Computed values

Calculations on oxygen vacancy (V_O) in amorphous gallium zinc oxide with Ga:Zn = 2:1 (168-atom sample no. 7) with HSE06 (relaxed in HSE06) (remark: a learned potential made the glass; not checked against measurements; the RPA puts such levels lower in energy; corrected for the glass's own relaxation) yield a transition level below conduction band (+2/0, between each charge's most stable site) of 0.03 eV.

Calculations on a surface Zr atom (bonded to 6 O, and to N of the adsorbate; 1.5 Å below the adsorbate-free surface's top heavy atom; one of 2 alike) beside the adsorbed product of the step O-H* + Hf(NEtMe)4 → O-Hf(NEtMe)3* + HNEtMe on (-111)-oriented monoclinic ZrO2 after surface hydroxylation (4.5 × 10¹⁴ OH/cm² in bridging sites) (coverage 0.75 per nm²) with r²SCAN on r²SCAN+rVV10 geometries (remark: the product may have lower forms) yield a Bader charge of Zr (ground state) of 2.64 e, a Bader charge of Zr (with the core hole, counting its charge) of 2.66 e and a range of the initial-state Zr 3d5/2 shifts over the like atoms (highest less lowest) of 0.22 eV.

Calculations on S1 Sb3 Zr5 [P63/mcm] (r2SCAN structure) with HSE06 + Boltzmann transport with a constant mean free path (remark: the same calculation in r2SCAN missed its lab check; a component's sign depends on the scattering that is assumed; so anisotropic that a polycrystal's value can lie far from the mean) yield an ordinary weak-field Hall coefficient at 295 K (negative if electron-like) (field along a) of 2.84 ×10⁻¹⁰ m³/C, an ordinary weak-field Hall coefficient at 295 K (negative if electron-like) (field along c) of 19.6 ×10⁻¹⁰ m³/C and an ordinary weak-field Hall coefficient at 295 K (negative if electron-like) (averaged over directions) of 8.41 ×10⁻¹⁰ m³/C.

With transition-state theory on optB88-vdW//r²SCAN+rVV10, we obtain for the reaction [S]* + HfCl4 → Cl* + [S]HfCl3* at a full inhibitor layer of benzenethiol (bound by PhSH → C6H5* + S* + ½ H2; 2.0 per nm²) on bare W(110) (1.48 nm² cell, gas at 10 Pa) (remark: not checked against measurements; with estimated vibrations) a log10 of the rate constant of the reaction from the adsorbed state in s⁻¹ (250 °C) of 10.3.

Calculations on ScI3 adsorbed on the Al/Sc-terminated Al3Sc(111) surface with r²SCAN+rVV10//rev-vdW-DF2 (remark: the same calculation in rev-vdW-DF2 missed its lab check on binding energies) yield a harmonic free energy of adsorption at 10 Pa (200 °C) of -2.30 eV, a harmonic free energy of adsorption at 10 Pa (300 °C) of -2.02 eV and a harmonic free energy of adsorption at 10 Pa (400 °C) of -1.75 eV.

With LAK, we obtain for Ca2 Cu2 Ga1 [Immm] (r2SCAN structure, axes a < b < c) a ballistic conductance per area (across the (001) plane) of 0.223 ×10¹⁵ S/m², a ballistic conductance per area (across the (100) plane) of 0.554 ×10¹⁵ S/m², a ballistic conductance per area (across the (010) plane) of 0.441 ×10¹⁵ S/m², a ballistic conductance per area (across the (110) plane) of 0.563 ×10¹⁵ S/m², a ballistic conductance per area (across the (101) plane) of 0.530 ×10¹⁵ S/m² and a ballistic conductance per area (across the (011) plane) of 0.395 ×10¹⁵ S/m².

With ωB97M-V/SMD//B3LYP-D4, we obtain for the fourth intermediate in the aqueous cleavage of the Si-N bond of Si(NHSiH3)2F-NHSiH3 (a cluster model of silicon nitride) by water (helped by NH4⁺) (3 further explicit waters, etchant at 1 mol/L, associative path; at this point: adduct) a Si-N Wiberg bond order (bond to the leaving group) of 0.76, an intrinsic atomic orbital charge on the central Si of 1.79 e, an intrinsic atomic orbital charge on the leaving N of -1.18 e and a Si-O Wiberg bond order (new bond) of 0.65.

Calculations on a C atom (in CH3; bonded to 3 H, and to Si of the surface) of reacted AlHMe2 (split into CH4Al (on Ni and Si) and CH3 (on Si)) on bare, unpassivated NiSi(010) (space group No. 62, Pnma setting, b shortest) (coverage 0.89 per nm²) with r²SCAN+rVV10 (remark: the thin slab distorts; the surface is metastable, as it has a lower form; other products may be lower) yield a bond length C-H of 1.09 Å, a bond length C-Si (to the surface) of 1.89 Å and a height above the adsorbate-free surface's top heavy atom of 1.9 Å.